Relaxed structures from a DFT study of In on Hf's site near the interface of amorphous HfO2 on amorphous In2O3

They can include metastable forms and reference structures, such as a clean host or a free molecule. Learned potentials proposed many of the starting structures, and made any amorphous part.

A periodic cell (Hf39In53O158, net moment 1 μB), relaxed in r2SCAN:
250
Lattice="11 0 0 0 11 0 0 0 26.2338" pbc="T T T"
O 10.889 9.508 0.029
Hf 7.707 8.168 0.219
Hf 5.515 5.547 0.292
O 9.514 7.174 0.277
O 5.844 9.503 0.252
O 10.959 4.581 0.426
O 3.829 6.512 0.532
In 9.826 0.245 0.623
O 1.072 0.851 0.563
O 7.733 0.881 0.735
In 1.761 5.717 0.658
O 2.708 3.704 0.992
O 2.796 9.704 1.133
In 5.73 0.377 1.382
In 0.758 2.912 1.401
In 4.33 8.331 1.442
O 3.78 1.302 1.591
O 6.454 7.246 1.645
O 8.662 9.36 1.678
O 9.905 1.989 1.881
In 10.705 8.364 1.923
In 7.936 2.886 2.024
O 5.544 4.66 2.069
O 1.491 7.302 2.12
In 2.129 0.176 2.464
O 6.099 2.06 2.622
In 4.185 3.105 2.688
O 1.021 4.794 2.883
O 8.24 4.747 3.007
O 0.195 10.22 3.093
O 5.619 10.187 3.207
O 1.369 1.977 3.283
In 7.473 9.188 3.339
In 6.48 5.952 3.435
O 4.242 7.518 3.411
In 10.142 5.346 3.596
O 9.998 7.462 3.736
In 2.35 6.471 3.814
In 10.284 1.421 3.904
O 8.247 2.002 4.071
O 3.493 4.53 4.178
In 6.338 0.965 4.546
O 7.139 7.581 4.503
O 2.686 10.569 4.493
O 4.344 2.012 4.631
O 10.422 3.429 4.723
In 1.565 3.624 4.658
In 4.232 9.055 4.864
O 7.892 10.441 4.938
In 0.804 9.618 5.07
O 2.236 8.064 5.312
O 6.412 5.01 5.395
In 8.301 3.582 5.499
O 1.264 5.599 5.569
In 8.949 7.521 5.64
O 10.7 0.479 5.696
O 9.23 5.492 5.668
In 4.793 3.722 5.809
In 3.203 0.882 6.118
O 5.109 10.694 6.145
O 6.689 2.391 6.199
O 1.824 2.56 6.432
O 10.363 8.887 6.472
O 4.624 7.909 6.637
In 8.988 10.545 6.667
In 10.749 4.944 7.024
In 2.624 6.721 7.007
In 6.028 6.331 7.131
O 4.183 5.194 7.242
O 7.591 7.889 7.184
O 4.213 2.332 7.448
O 9.627 3.097 7.402
In 0.324 1.579 7.53
O 1.884 10.874 7.555
In 6.005 1.346 7.839
In 5.741 9.317 7.86
O 1.566 5.003 8.129
O 7.412 10.754 8.088
O 10.082 6.452 8.326
O 10.131 0.085 8.396
In 2.95 3.578 8.534
O 7.283 5.135 8.574
O 1.688 7.666 8.588
In 0.352 9.229 8.576
O 4.715 10.931 8.97
In 8.264 7.155 9.093
O 5.95 7.63 9.094
In 8.69 3.47 9.328
O 1.507 2.121 9.354
In 2.662 0.292 9.556
O 6.625 2.372 9.562
In 0.703 6.02 9.732
O 9.55 8.845 9.705
O 10.461 4.3 9.954
In 8.646 10.795 10.007
In 6.015 4.461 10.136
O 4.028 4.116 10.188
O 1.353 9.942 10.396
O 9.31 1.793 10.624
In 5.589 0.82 10.811
O 6.647 9.99 10.864
In 0.355 2.835 11.102
In 5.656 7.989 11.137
O 7.903 7.3 11.189
O 3.553 7.432 11.225
O 3.61 1.034 11.302
O 7.808 4.251 11.287
O 1.647 4.73 11.516
O 0.423 7.122 11.454
O 5.696 5.885 11.661
In 9.675 8.258 11.839
In 1.965 8.58 11.848
In 3.631 5.397 11.941
O 9.014 10.277 12.07
In 8.292 2.593 12.433
O 6.701 1.238 12.471
In 7.616 5.852 12.725
O 1.017 1.628 12.776
O 10.216 3.668 12.866
In 3.08 2.157 12.976
In 0.214 5.5 12.968
O 4.427 3.671 13.105
O 5.849 8.656 13.192
In 7.141 10.295 13.165
O 0.272 9.026 13.276
O 9.458 6.772 13.434
O 3.141 8.989 13.555
In 10.314 10.829 13.598
O 9.275 1.571 14.025
O 3.838 6.095 14.084
O 7.237 3.491 14.21
O 1.531 4.018 14.253
O 6.462 6.045 14.442
O 3.689 0.942 14.553
Hf 0.146 2.647 14.582
O 8.91 9.395 14.638
Hf 4.516 8.015 14.662
Hf 5.391 4.24 14.806
O 0.803 6.471 14.752
In 2.251 10.396 14.766
O 6.933 0.334 15.103
O 0.547 0.551 15.179
Hf 10.441 7.952 15.201
Hf 2.424 5.496 15.515
Hf 7.963 2.169 15.635
O 6.375 8.606 15.579
O 9.686 3.57 15.684
O 1.176 8.887 15.779
O 3.575 3.82 15.911
O 3.878 9.709 16.09
Hf 4.938 0.616 16.187
O 5.89 2.552 16.229
O 9.309 6.434 16.261
In 7.185 6.753 16.325
O 3.413 7.167 16.329
Hf 8.069 10.009 16.465
O 9.194 0.745 16.598
O 0.933 2.483 16.6
O 5.717 5.249 16.682
O 9.882 9.022 16.974
Hf 9.378 4.703 17.316
Hf 0.127 0.833 17.422
O 1.806 5.063 17.402
Hf 2.382 8.568 17.356
O 8.035 3.155 17.496
O 6.306 10.847 17.487
O 3.597 1.105 17.584
Hf 2.603 3.125 17.647
O 7.348 8.414 17.599
Hf 6.264 3.95 18.022
O 1.354 10.337 18.039
O 0.828 7.464 18.127
O 7.682 5.551 18.308
O 4.431 3.356 18.57
O 10.648 4.464 18.784
O 8.54 10.216 18.842
O 10.073 1.576 19.035
O 1.505 1.687 18.964
Hf 10.222 8.639 18.964
Hf 6.554 9.718 19.12
O 3.234 9.051 19.205
Hf 1.277 5.821 19.348
Hf 2.921 0.162 19.408
O 5.842 7.912 19.541
O 2.156 3.892 19.645
O 3.216 6.238 19.635
O 9.056 7.299 19.827
O 4.969 10.804 19.892
Hf 0.245 2.951 20.135
O 6.127 4.484 20.096
Hf 7.161 6.423 20.185
Hf 8.954 0.573 20.423
O 10.556 10.01 20.389
Hf 4.106 3.693 20.529
O 7.224 1.815 20.586
O 0.484 7.532 20.597
Hf 4.047 7.665 20.582
O 3.651 1.724 20.823
O 7.186 10.272 21.059
O 0.31 4.967 21.169
O 1.988 10.738 21.244
O 9.597 2.501 21.333
O 8.451 5.175 21.282
Hf 5.638 0.806 21.538
O 5.489 6.604 21.565
Hf 7.473 3.508 21.816
Hf 9.905 6.58 21.838
Hf 0.891 9.133 21.825
O 1.1 2.498 21.998
O 3.205 4.728 21.995
O 7.829 7.614 21.98
O 5.394 2.869 22.146
O 2.789 8.054 22.108
O 9.288 0.163 22.391
O 10.024 8.557 22.673
O 4.281 10.935 22.733
Hf 2.504 1.094 22.823
Hf 8.043 9.577 22.89
Hf 1.323 4.48 23.012
O 6.502 4.771 23.229
O 0.639 6.494 23.195
Hf 10.246 1.803 23.274
Hf 6.546 6.789 23.384
O 6.794 0.317 23.531
O 8.223 2.768 23.493
Hf 4.464 4.412 23.614
O 6.169 8.824 23.638
O 0.824 0.584 23.779
O 3.024 2.833 23.825
O 9.191 6.301 23.887
O 1.174 9.031 23.888
O 10.758 3.68 23.997
O 4.617 6.428 24.058
Hf 2.649 7.306 24.082
O 2.507 5.237 24.494
Hf 5.047 10.312 24.539
Hf 10.471 7.884 24.712
O 8.582 9.039 24.814
O 3.151 0.446 24.865
O 9.388 1.14 25.02
O 3.541 8.927 24.951
Hf 7.453 1.776 25.093
In 9.396 4.759 25.318
O 6.919 6.562 25.442
O 4.98 3.903 25.517
O 5.495 1.151 25.576
O 1.255 7.327 25.63
Hf 1.802 10.124 25.585
In 3.558 2.266 25.878
O 7.862 3.585 26.168

A periodic cell (Hf39In53O158, charge +1), relaxed in r2SCAN:
250
Lattice="11 0 0 0 11 0 0 0 26.2338" pbc="T T T"
O 10.886 9.504 0.019
Hf 7.715 8.147 0.226
Hf 5.553 5.51 0.301
O 9.521 7.17 0.286
O 5.834 9.48 0.268
O 10.954 4.577 0.429
O 3.853 6.461 0.525
In 9.823 0.236 0.628
O 1.074 0.852 0.554
In 1.774 5.697 0.632
O 7.733 0.874 0.738
O 2.716 3.689 0.987
O 2.785 9.709 1.116
In 5.738 0.357 1.393
In 0.763 2.902 1.378
In 4.292 8.306 1.379
O 3.797 1.294 1.596
O 6.489 7.197 1.634
O 8.668 9.363 1.678
O 9.91 1.989 1.878
In 10.728 8.361 1.902
In 7.939 2.877 2.024
O 5.584 4.628 2.079
O 1.52 7.303 2.087
In 2.139 0.181 2.449
O 6.117 2.039 2.635
In 4.208 3.094 2.688
O 1.038 4.806 2.871
O 8.253 4.716 3.057
O 0.211 10.225 3.077
O 1.384 1.986 3.27
In 7.501 9.2 3.349
O 5.649 10.203 3.253
In 6.494 5.956 3.431
O 4.264 7.524 3.365
In 10.161 5.36 3.577
O 10.027 7.477 3.726
In 2.379 6.479 3.78
In 10.312 1.442 3.898
O 8.274 1.99 4.081
O 3.526 4.536 4.166
O 7.163 7.583 4.499
O 2.72 10.592 4.487
In 6.373 0.975 4.567
O 4.385 2.02 4.647
In 1.596 3.641 4.629
O 10.452 3.449 4.742
In 4.259 9.07 4.809
In 0.832 9.63 5.036
O 7.904 10.425 4.986
O 2.263 8.08 5.275
O 6.429 5.02 5.399
In 8.314 3.611 5.463
O 1.301 5.62 5.547
In 8.979 7.553 5.627
O 10.742 0.502 5.686
O 9.24 5.523 5.651
In 4.815 3.729 5.815
In 3.253 0.895 6.121
O 6.736 2.399 6.225
O 5.157 10.717 6.171
O 1.898 2.596 6.406
O 10.405 8.914 6.464
O 4.655 7.925 6.577
In 9.031 10.57 6.675
In 10.775 4.985 6.975
In 2.657 6.737 6.964
In 6.051 6.362 7.102
O 4.204 5.214 7.235
O 7.615 7.955 7.168
O 9.673 3.148 7.422
In 0.376 1.658 7.478
O 4.256 2.342 7.48
O 1.954 10.911 7.565
In 5.783 9.364 7.776
In 6.069 1.401 7.904
O 1.568 5.018 8.114
O 7.496 10.793 8.213
O 10.246 0.134 8.343
O 10.092 6.488 8.292
In 2.983 3.621 8.518
In 0.435 9.259 8.52
O 7.288 5.21 8.594
O 1.74 7.682 8.558
O 5.942 7.699 9.028
O 4.794 10.959 9.034
In 8.286 7.218 9.069
O 1.51 2.185 9.327
In 8.722 3.58 9.321
In 2.684 0.369 9.556
O 6.689 2.436 9.599
In 0.719 6.067 9.691
O 9.602 8.912 9.665
In 8.901 10.953 9.95
O 10.447 4.412 10.05
O 4.038 4.196 10.173
In 6.029 4.474 10.153
O 1.378 9.986 10.365
O 9.404 1.898 10.616
In 5.518 0.798 10.893
In 5.473 7.922 11.016
In 0.388 2.88 11.094
O 3.442 7.368 11.213
O 7.854 7.399 11.151
O 3.551 1.2 11.3
O 7.813 4.34 11.313
O 0.405 7.14 11.422
O 1.642 4.711 11.544
O 6.017 9.828 11.493
O 5.664 5.939 11.683
In 9.66 8.294 11.789
In 1.931 8.614 11.822
In 3.607 5.362 11.973
O 8.957 10.31 11.979
O 6.829 1.261 12.345
In 8.326 2.678 12.44
In 7.592 5.955 12.706
O 0.938 1.578 12.768
O 10.224 3.687 12.905
In 0.172 5.526 12.913
In 2.994 2.227 13.056
O 4.438 3.678 13.123
O 0.262 9.064 13.217
In 7.17 10.378 13.205
O 9.442 6.836 13.4
O 3.167 9.033 13.502
In 10.335 10.878 13.502
O 6.107 8.607 13.861
O 9.256 1.562 14.02
O 3.76 6.113 14.095
O 7.205 3.393 14.217
O 1.597 3.896 14.222
O 6.522 5.933 14.468
O 3.675 0.932 14.556
Hf 0.117 2.628 14.604
O 8.905 9.429 14.611
O 0.755 6.397 14.732
Hf 5.411 4.191 14.834
Hf 4.287 7.992 14.773
In 2.221 10.409 14.769
O 6.917 0.329 15.111
O 0.512 0.531 15.181
Hf 10.415 7.944 15.181
O 6.297 8.546 15.344
Hf 2.375 5.414 15.518
Hf 7.957 2.158 15.658
O 9.67 3.564 15.694
O 1.187 8.832 15.72
O 3.569 3.789 15.931
O 3.82 9.672 16.109
Hf 4.917 0.619 16.206
O 9.297 6.437 16.25
O 5.878 2.528 16.262
In 7.16 6.74 16.351
O 3.33 7.11 16.381
Hf 8.096 10.017 16.471
O 9.188 0.75 16.615
O 0.92 2.466 16.606
O 5.686 5.239 16.696
O 9.897 9.03 16.943
Hf 9.364 4.708 17.325
Hf 0.114 0.824 17.435
O 1.756 5.022 17.398
Hf 2.3 8.545 17.397
O 8.022 3.159 17.506
O 7.319 8.424 17.526
O 6.291 10.828 17.468
O 3.578 1.085 17.591
Hf 2.587 3.099 17.675
Hf 6.25 3.943 18.041
O 1.336 10.317 18.018
O 0.765 7.431 18.118
O 7.667 5.547 18.308
O 4.419 3.332 18.582
O 10.62 4.443 18.796
O 8.54 10.205 18.819
O 10.06 1.56 19.043
O 1.493 1.662 18.971
Hf 10.167 8.619 18.957
Hf 6.559 9.668 19.083
O 3.197 9.033 19.207
Hf 2.916 0.136 19.422
Hf 1.248 5.796 19.361
O 5.826 7.871 19.505
O 3.181 6.238 19.611
O 2.143 3.873 19.652
O 9.022 7.285 19.835
O 4.966 10.755 19.881
Hf 0.228 2.929 20.148
O 6.114 4.463 20.105
Hf 7.142 6.403 20.201
Hf 8.941 0.551 20.427
O 10.541 9.981 20.374
Hf 4.103 3.657 20.543
O 7.215 1.792 20.587
O 0.459 7.499 20.587
Hf 4.035 7.646 20.567
O 3.649 1.687 20.817
O 7.191 10.235 21.039
O 0.299 4.937 21.175
O 1.968 10.72 21.244
O 9.586 2.474 21.343
O 8.445 5.145 21.278
Hf 5.638 0.764 21.527
O 5.473 6.597 21.555
Hf 7.464 3.484 21.823
Hf 9.893 6.551 21.844
Hf 0.877 9.102 21.81
O 1.094 2.47 21.999
O 3.201 4.711 21.991
O 7.817 7.581 21.991
O 5.385 2.838 22.148
O 2.775 8.039 22.089
O 9.287 0.136 22.392
O 10.015 8.531 22.665
O 4.274 10.908 22.728
Hf 2.501 1.072 22.826
Hf 8.038 9.553 22.888
Hf 1.323 4.455 23.016
O 6.486 4.76 23.216
O 0.648 6.476 23.183
Hf 10.243 1.777 23.281
Hf 6.517 6.78 23.386
O 6.788 0.303 23.519
O 8.223 2.765 23.506
Hf 4.455 4.396 23.618
O 6.16 8.814 23.635
O 0.827 0.568 23.8
O 3.014 2.819 23.822
O 9.211 6.275 23.893
O 1.165 9.018 23.873
O 10.764 3.651 24.004
O 4.594 6.417 24.035
Hf 2.636 7.292 24.064
O 2.5 5.22 24.499
Hf 5.042 10.298 24.537
Hf 10.467 7.867 24.708
O 8.578 9.015 24.808
O 3.157 0.436 24.859
O 9.378 1.121 25.022
O 3.532 8.909 24.952
Hf 7.445 1.761 25.094
In 9.398 4.726 25.309
O 6.918 6.552 25.428
O 4.99 3.88 25.513
O 5.498 1.125 25.581
O 1.252 7.316 25.621
Hf 1.788 10.123 25.563
In 3.564 2.25 25.877
O 7.849 3.582 26.176

A periodic cell (Hf39In53O158, charge -1), relaxed in r2SCAN:
250
Lattice="11 0 0 0 11 0 0 0 26.2338" pbc="T T T"
O 10.891 9.5 0.019
Hf 7.721 8.155 0.197
Hf 5.576 5.494 0.314
O 9.529 7.154 0.256
O 5.851 9.483 0.252
O 10.993 4.589 0.414
O 3.894 6.469 0.536
In 9.845 0.244 0.619
O 1.077 0.839 0.574
In 1.812 5.712 0.564
O 7.739 0.882 0.744
O 2.723 3.689 0.998
O 2.804 9.674 1.123
In 5.735 0.356 1.385
In 0.768 2.925 1.426
In 4.345 8.305 1.426
O 3.784 1.279 1.595
O 6.506 7.215 1.651
O 8.673 9.344 1.662
O 9.913 1.99 1.884
In 10.719 8.329 1.902
In 7.935 2.868 2.037
O 5.578 4.621 2.096
O 1.497 7.24 2.088
In 2.128 0.151 2.452
O 6.101 2.03 2.636
In 4.188 3.078 2.696
O 1.017 4.746 2.904
O 8.256 4.723 3.028
O 0.205 10.182 3.082
O 5.631 10.156 3.204
O 1.376 1.949 3.295
In 7.489 9.156 3.323
In 6.499 5.935 3.449
O 4.255 7.492 3.397
In 10.156 5.329 3.621
O 10.001 7.446 3.73
In 2.359 6.431 3.79
In 10.289 1.403 3.905
O 8.251 1.977 4.076
O 3.496 4.509 4.18
O 7.147 7.569 4.514
O 2.691 10.546 4.492
In 6.343 0.933 4.554
O 4.344 1.993 4.637
O 10.421 3.4 4.74
In 1.565 3.598 4.675
In 4.241 9.031 4.853
O 7.91 10.413 4.922
In 0.811 9.589 5.06
O 2.245 8.03 5.284
O 6.422 4.994 5.405
In 8.311 3.561 5.506
O 1.255 5.577 5.57
In 8.955 7.505 5.649
O 10.712 0.457 5.693
O 9.241 5.476 5.684
In 4.802 3.703 5.81
In 3.209 0.857 6.125
O 5.113 10.674 6.132
O 6.691 2.373 6.199
O 1.829 2.537 6.444
O 10.371 8.868 6.467
O 4.63 7.899 6.635
In 8.999 10.527 6.658
In 2.626 6.702 6.994
In 10.751 4.929 7.057
In 6.029 6.319 7.141
O 4.187 5.18 7.232
O 7.596 7.872 7.198
O 4.218 2.32 7.448
O 9.622 3.077 7.403
In 0.329 1.558 7.539
O 1.888 10.857 7.564
In 6.01 1.341 7.85
In 5.748 9.307 7.87
O 1.583 4.997 8.133
O 7.415 10.75 8.053
O 10.095 6.456 8.339
O 10.134 0.065 8.397
In 2.957 3.561 8.543
O 7.282 5.124 8.576
O 1.698 7.657 8.571
In 0.356 9.211 8.595
O 4.711 10.92 8.96
In 8.268 7.139 9.11
O 5.939 7.609 9.097
In 8.689 3.462 9.331
O 1.515 2.103 9.358
In 2.665 0.27 9.57
O 6.621 2.365 9.574
In 0.732 6.021 9.746
O 9.549 8.836 9.709
O 10.484 4.284 9.904
In 8.636 10.786 10.005
O 4.032 4.121 10.188
In 6.02 4.463 10.157
O 1.371 9.91 10.417
O 9.308 1.788 10.617
In 5.6 0.795 10.821
O 6.685 9.997 10.785
In 0.354 2.84 11.099
In 5.647 7.975 11.139
O 7.901 7.276 11.199
O 3.533 7.396 11.215
O 3.621 1.023 11.305
O 7.823 4.265 11.275
O 1.64 4.733 11.509
O 0.422 7.129 11.461
O 5.698 5.87 11.696
In 9.664 8.252 11.842
In 1.985 8.568 11.906
In 3.627 5.386 11.963
O 9.014 10.276 12.07
In 8.276 2.603 12.42
O 6.71 1.217 12.484
O 1.015 1.645 12.772
O 10.21 3.674 12.839
In 7.604 5.846 12.783
In 3.082 2.146 12.981
In 0.202 5.501 12.971
O 4.416 3.664 13.11
O 5.816 8.699 13.112
In 7.147 10.276 13.203
O 0.241 9.029 13.291
O 9.452 6.778 13.448
O 3.167 8.973 13.595
In 10.297 10.852 13.592
O 9.254 1.603 14.014
O 3.901 6.056 14.13
O 7.218 3.608 14.168
O 1.506 4.043 14.265
O 6.453 6.176 14.498
O 3.668 0.961 14.574
Hf 0.134 2.663 14.587
O 8.843 9.414 14.631
O 0.797 6.505 14.72
Hf 4.654 8.033 14.723
Hf 5.352 4.352 14.806
In 2.264 10.381 14.793
O 6.888 0.381 15.123
O 0.536 0.547 15.155
Hf 10.451 8.002 15.177
Hf 2.41 5.546 15.526
Hf 7.931 2.242 15.608
O 9.678 3.655 15.641
O 6.31 8.642 15.745
O 1.198 8.844 15.758
O 3.552 3.868 15.923
O 3.864 9.756 16.124
Hf 4.923 0.62 16.192
O 5.886 2.61 16.227
O 9.353 6.564 16.337
O 3.4 7.196 16.339
In 7.173 6.892 16.456
Hf 8.033 10.062 16.472
O 9.13 0.838 16.557
O 0.884 2.464 16.603
O 5.71 5.316 16.698
O 10.022 9.384 16.895
Hf 9.388 4.755 17.296
Hf 0.08 0.776 17.392
O 1.737 5.096 17.39
Hf 2.33 8.557 17.382
O 8.038 3.215 17.465
O 6.26 10.783 17.5
O 3.648 1.191 17.614
Hf 2.561 3.151 17.641
O 7.83 8.412 17.847
O 1.513 10.431 17.899
Hf 6.244 3.979 17.993
O 0.696 7.535 18.162
O 7.679 5.571 18.298
O 4.389 3.453 18.556
O 10.612 4.47 18.799
Hf 9.91 8.633 18.793
O 8.487 10.426 18.82
O 10.083 1.579 19.038
O 1.496 1.699 18.959
Hf 6.579 9.71 19.135
O 3.185 9.06 19.226
Hf 2.92 0.182 19.365
Hf 1.211 5.857 19.368
O 5.838 7.878 19.423
O 2.124 3.917 19.648
O 3.164 6.265 19.599
O 9.11 7.169 19.907
O 4.961 10.77 19.902
Hf 0.241 2.95 20.129
O 6.128 4.473 20.093
Hf 7.167 6.41 20.174
O 10.499 9.895 20.251
Hf 8.947 0.618 20.426
Hf 4.085 3.706 20.519
Hf 4.04 7.674 20.529
O 7.208 1.813 20.599
O 0.551 7.419 20.691
O 3.663 1.734 20.794
O 7.181 10.264 21.068
O 0.282 4.923 21.205
O 1.934 10.769 21.215
O 9.586 2.505 21.342
O 8.413 5.16 21.322
Hf 5.613 0.804 21.524
O 5.497 6.629 21.522
Hf 0.856 9.113 21.727
Hf 7.442 3.504 21.832
Hf 9.912 6.541 21.837
O 1.089 2.482 22.005
O 3.19 4.736 22.003
O 7.812 7.63 21.977
O 2.812 8.076 22.071
O 5.37 2.871 22.158
O 9.339 0.13 22.374
O 10.029 8.534 22.647
O 4.271 10.937 22.733
Hf 2.475 1.072 22.821
Hf 8.057 9.566 22.879
Hf 1.318 4.456 23.032
O 6.476 4.77 23.241
O 0.643 6.461 23.249
Hf 10.24 1.797 23.279
Hf 6.523 6.794 23.358
O 6.8 0.318 23.536
O 8.213 2.765 23.505
Hf 4.449 4.403 23.62
O 6.18 8.825 23.652
O 0.82 0.606 23.825
O 2.998 2.826 23.828
O 1.174 9.045 23.823
O 9.191 6.297 23.891
O 10.751 3.665 24.017
O 4.589 6.435 23.99
Hf 2.651 7.316 24.016
O 2.505 5.237 24.527
Hf 5.05 10.309 24.531
Hf 10.49 7.877 24.68
O 8.606 9.033 24.802
O 3.15 0.426 24.87
O 3.549 8.915 24.921
O 9.373 1.129 25.021
Hf 7.446 1.771 25.096
In 9.403 4.771 25.334
O 6.904 6.564 25.424
O 4.977 3.886 25.52
O 5.493 1.138 25.585
O 1.302 7.402 25.619
Hf 1.803 10.079 25.564
In 3.543 2.242 25.879
O 7.847 3.605 26.184

A periodic cell (Hf39In53O158, charge +1), relaxed in r2SCAN:
250
Lattice="11 0 0 0 11 0 0 0 26.2338" pbc="T T T"
O 10.887 9.494 0.013
Hf 7.712 8.155 0.219
O 5.848 9.483 0.236
Hf 5.539 5.524 0.309
O 9.518 7.159 0.264
O 10.983 4.571 0.411
O 3.853 6.493 0.521
In 9.833 0.24 0.613
O 1.075 0.833 0.553
O 7.737 0.873 0.723
In 1.78 5.712 0.65
O 2.722 3.693 0.984
O 2.808 9.69 1.123
In 5.737 0.359 1.376
In 0.77 2.905 1.399
In 4.339 8.313 1.442
O 3.787 1.286 1.582
O 6.469 7.219 1.635
O 8.668 9.349 1.669
O 9.912 1.983 1.87
In 10.714 8.356 1.923
In 7.942 2.876 2.027
O 5.559 4.639 2.08
O 1.504 7.295 2.11
In 2.138 0.162 2.46
O 6.106 2.042 2.614
In 4.191 3.086 2.688
O 1.028 4.787 2.875
O 8.25 4.739 3.002
O 0.204 10.21 3.084
O 5.63 10.168 3.196
O 1.38 1.967 3.275
In 7.49 9.18 3.34
In 6.491 5.941 3.44
O 4.254 7.502 3.409
In 10.15 5.341 3.593
O 10.002 7.459 3.734
In 2.357 6.46 3.809
In 10.293 1.413 3.895
O 8.255 1.991 4.063
O 3.5 4.517 4.174
In 6.345 0.953 4.541
O 7.146 7.575 4.502
O 2.695 10.557 4.487
O 4.355 1.998 4.627
O 10.43 3.421 4.717
In 1.571 3.616 4.652
In 4.241 9.041 4.863
O 7.897 10.435 4.937
In 0.811 9.608 5.064
O 2.244 8.054 5.308
O 6.418 5 5.396
In 8.309 3.572 5.49
O 1.269 5.592 5.562
In 8.953 7.514 5.645
O 10.709 0.472 5.688
O 9.233 5.485 5.659
In 4.799 3.711 5.804
In 3.213 0.871 6.111
O 5.117 10.679 6.142
O 6.699 2.38 6.194
O 1.836 2.553 6.426
O 10.367 8.883 6.47
O 4.625 7.898 6.645
In 8.996 10.544 6.661
In 10.753 4.942 7.012
In 2.627 6.714 7.005
In 6.031 6.324 7.123
O 4.186 5.183 7.24
O 7.584 7.886 7.183
O 4.221 2.321 7.444
O 9.634 3.093 7.394
In 0.334 1.575 7.518
O 1.892 10.864 7.548
In 6.015 1.341 7.835
In 5.747 9.309 7.86
O 1.565 4.998 8.126
O 7.423 10.75 8.094
O 10.068 6.451 8.314
O 10.143 0.082 8.39
In 2.958 3.576 8.519
O 7.281 5.141 8.572
O 1.687 7.659 8.589
In 0.355 9.225 8.566
O 4.732 10.928 8.973
In 8.254 7.16 9.098
O 5.967 7.644 9.123
O 1.517 2.116 9.347
In 8.687 3.479 9.304
In 2.672 0.28 9.539
O 6.63 2.382 9.556
In 0.688 6.023 9.716
O 9.548 8.843 9.703
O 10.451 4.308 9.952
In 8.659 10.803 9.99
In 6.018 4.476 10.135
O 4.034 4.11 10.182
O 1.358 9.935 10.392
O 9.315 1.803 10.607
In 5.597 0.841 10.808
O 6.65 10.01 10.906
In 0.357 2.837 11.074
O 7.895 7.31 11.21
O 3.574 7.429 11.227
In 5.673 8.007 11.174
O 3.612 1.005 11.296
O 7.813 4.276 11.278
O 1.642 4.728 11.505
O 0.409 7.116 11.451
O 5.694 5.883 11.691
In 9.672 8.269 11.832
In 1.97 8.56 11.826
In 3.622 5.387 11.917
O 9.037 10.296 12.054
In 8.307 2.616 12.402
O 6.697 1.291 12.478
In 7.604 5.85 12.741
O 0.999 1.625 12.757
In 3.07 2.13 12.948
O 10.217 3.675 12.859
In 0.209 5.504 12.952
O 4.407 3.647 13.095
In 7.166 10.342 13.146
O 5.876 8.706 13.273
O 0.295 9.039 13.269
O 9.439 6.791 13.452
O 3.13 8.876 13.579
In 10.349 10.858 13.562
O 9.265 1.583 14.005
O 3.835 6.05 14.09
O 7.25 3.618 14.21
O 1.518 4.033 14.246
O 6.372 6.178 14.442
O 3.672 0.904 14.518
Hf 0.152 2.648 14.564
Hf 4.55 7.959 14.649
O 8.955 9.46 14.645
O 0.807 6.497 14.723
In 2.252 10.342 14.736
Hf 5.334 4.264 14.785
O 6.957 0.356 15.09
O 0.576 0.562 15.166
Hf 10.422 7.955 15.173
Hf 2.393 5.503 15.512
Hf 7.949 2.203 15.58
O 9.689 3.548 15.677
O 6.5 8.675 15.778
O 1.122 8.917 15.815
O 3.562 3.825 15.904
O 3.909 9.687 16.062
Hf 4.923 0.625 16.151
O 5.873 2.562 16.167
O 9.345 6.353 16.234
In 7.274 6.582 16.279
O 3.401 7.163 16.318
Hf 8.113 10.087 16.484
O 9.228 0.762 16.581
O 0.942 2.511 16.589
O 5.706 5.225 16.675
O 9.725 8.849 16.985
O 6.765 8.4 17.249
Hf 9.406 4.641 17.328
Hf 2.395 8.574 17.346
Hf 0.166 0.858 17.41
O 1.797 5.064 17.402
O 3.576 1.088 17.55
O 8.026 3.127 17.479
O 6.316 10.915 17.465
Hf 2.609 3.137 17.642
Hf 6.262 3.925 18.015
O 0.855 7.463 18.132
O 1.317 10.319 18.07
O 7.696 5.542 18.275
O 4.442 3.315 18.567
O 10.666 4.441 18.797
O 8.458 10.123 18.77
O 1.513 1.699 18.947
O 10.079 1.545 19.02
Hf 10.245 8.602 18.965
Hf 6.457 9.786 19.11
O 3.312 9.08 19.152
Hf 2.914 0.178 19.41
Hf 1.296 5.816 19.357
O 5.942 7.921 19.499
O 2.176 3.896 19.641
O 3.229 6.269 19.614
O 9.053 7.283 19.786
O 4.96 10.858 19.911
Hf 0.25 2.937 20.143
O 6.14 4.473 20.08
Hf 7.179 6.404 20.197
Hf 8.943 0.547 20.402
O 10.505 9.996 20.378
Hf 4.115 3.674 20.531
O 7.22 1.806 20.569
O 0.477 7.528 20.591
Hf 4.077 7.684 20.559
O 3.625 1.728 20.843
O 7.181 10.266 21.03
O 0.326 4.953 21.166
O 1.968 10.732 21.214
O 9.592 2.474 21.312
O 8.483 5.151 21.26
O 5.5 6.624 21.525
Hf 5.657 0.813 21.59
Hf 7.488 3.496 21.801
Hf 9.918 6.56 21.848
Hf 0.885 9.131 21.823
O 1.098 2.49 21.991
O 3.217 4.72 21.983
O 7.846 7.583 21.974
O 2.794 8.056 22.061
O 5.404 2.857 22.151
O 9.268 0.157 22.37
O 10.026 8.548 22.669
O 4.264 10.913 22.721
Hf 2.501 1.085 22.819
Hf 8.046 9.561 22.874
Hf 1.334 4.46 23.013
O 6.5 4.781 23.184
O 0.659 6.486 23.178
Hf 10.239 1.79 23.266
Hf 6.537 6.792 23.383
O 6.778 0.321 23.497
O 8.219 2.762 23.483
Hf 4.467 4.408 23.612
O 6.163 8.828 23.598
O 0.812 0.564 23.749
O 3.019 2.826 23.816
O 9.218 6.285 23.882
O 1.185 9.021 23.871
O 10.758 3.667 23.984
O 4.608 6.432 24.006
Hf 2.647 7.298 24.054
O 2.52 5.23 24.486
Hf 5.039 10.295 24.534
Hf 10.476 7.877 24.711
O 8.57 9.019 24.796
O 3.144 0.437 24.855
O 3.543 8.913 24.932
O 9.38 1.125 25.004
Hf 7.45 1.78 25.095
In 9.412 4.752 25.323
O 6.914 6.555 25.425
O 4.998 3.894 25.504
O 5.497 1.134 25.563
O 1.268 7.323 25.617
Hf 1.808 10.104 25.588
In 3.565 2.254 25.873
O 7.867 3.582 26.163
